Simulation summary

- amorphous InGaZnO4 of low density (5.53 g/cm³), O atom (bonded to 1 In, 1 Ga and 1 Zn at 1.89 to 2.04 Å), defect-free, quenched sample 7: HSE06 on r2SCAN geometries (remark: such values missed their lab check; a learned potential made the glass) oxygen-17 quadrupolar coupling C_Q 4.52 MHz